Simulation summary

Compound  Case  Method  Remark  Energy of the transition state relative to the neutral site alone and HF in the gas [eV]
V_O near the interface of HfO2/SiO2 on Si0.75Ge0.25(001) pseudomorphically strained to Si  2.6 Å into the amorphous SiO2 from interface 1, the upper (001) face of Si0.75Ge0.25 against SiO2, total charge 0, reaction: among the atoms of Si-Si + HF, a step that breaks F-H and forms Hf-O, O-Hf, Si-H and Si-F  r²SCAN+rVV10  one path at one site in one model; a more direct path may be much lower; not checked against measurements  0.75